First-principles data

We ran PBEsol on Sr₃YAl₈ (space group P3m1, trigonal) and found that its formation energy is -0.30 eV atom⁻¹.